Computed values

* Ru2BiO6 (P-31m): PBEsol second-order elastic constant C44 73.81 GPa, ν_VRH 0.325, longitudinal wave speed cL in a polycrystal 5.330 km s⁻¹, polycrystalline shear wave velocity 2.715 km s⁻¹, elastic Debye temperature θD 390.6 K
* rhodochrosite (manganese(II) carbonate), +2% axial strain along [0001] at fixed cross-section: LDA largest atomic spin magnetic moment 4.522 μ_B [observed: unstrained MnCO3 (calcite, R-3c): ordered moment = 5 μB (for Mn)]
* BaAgNiAl5 (C2/m), -0.75% uniaxial deformation along [010]: r²SCAN longest center-to-vertex distance in the Ni coordination polyhedron 2.523 Å, strain averaged over the two transverse directions 0.139 %
* Zr2Ti2Fe2As3 (P1): PBEsol mean atomic volume 15.0 Å^3/atom
* Y8Se3 (R-3m): r²SCAN a 3.847 Å, c 75.36 Å, theoretical density 4.889 g/cm³, average nearest-neighbor distance 3.124 Å
* SmCoSi (P4/nmm), at 6 GPa: PBEsol relative volume variation -7.122 %
* Rb2AgBr7 (I4/mmm): r²SCAN mean atomic volume 35.9 Å^3/atom
* Ba2CdH6 (I4/mmm): WC mean atomic volume 14.2 Å^3/atom
* MnNiV2O7 (C2), -3% uniaxial deformation along [001]: PBEsol+DMFT (remark: not the ground state) largest screened d-shell local moment in the paramagnetic phase 4.777 μ_B, instantaneous d-shell moment (maximum over sites) 4.800 μ_B
* Si2BGe (C2/m), in the unit cell of Si2CGe: MS1 ⟨vF⟩ 8.362 10⁵ m/s
* Hf3SSe2Te3 (P3m1): r2SCAN+rVV10 mean atomic volume 27.4 Å^3/atom
* K5PtAuO2 (P4/mmm): revTPSS mean atomic volume 29.1 Å^3/atom
* In4Al3P6Sb (R3m): PBEsol mean atomic volume 24.4 Å^3/atom
* ordered PbS0.2Se0.8 (C2/m), ε_biax = +2% in the (001) plane, all other strains zero: GFN1-xTB (tight binding) energy difference ΔE with respect to the unstrained lattice 15.43 meV per atom, mean in-plane stress (negative in compression) 4.674 GPa
* IrAlF6 (R-3): evGW0@r2SCAN computed direct band gap 7.097 eV
* BeCd4Te5 (I-4): r²SCAN mean atomic volume 32.2 Å^3/atom
* Ni4AgSn2Sb (I4/mmm), in the unit cell of Ni4InSn2Sb: SOGGA11 electronic density of states near the Fermi level (within about 0.2 eV) 0.785 states/eV per atom
* Ta5CoSi2 (P-4m2), on the lattice of V5CoSi2: PBEsol bulk modulus B 525 GPa
* RbFeF6 (R-3), in the unit cell of KFeF6: HSE06 magnetic moment 0.38 μB/atom
* BaSn (P63/mmc): LDA (remark: doubtful: it includes the strain energy of another functional's geometry) formation energy -0.52 eV atom⁻¹
* Ba2AuN (Cmcm), -1% (001) biaxial strain: PBEsol energy difference ΔE with respect to the unstrained lattice 1.102 meV per atom, mean in-plane stress (negative in compression) -0.754 GPa
* YNi2Zn (Pmma), +1.2% shear deformation between [100] and [001]: LDA electronic density of states near the Fermi level (within about 0.2 eV) 0.706 states/eV per atom
* ordered Zn0.5Hg0.5Se (P-4m2): TM formation energy -0.35 eV atom⁻¹
* SrFe2O4 (Imma): HSE06 (remark: doubtful: two programs disagree under PBEsol) average nearest-neighbor distance 1.989 Å, c 8.884 Å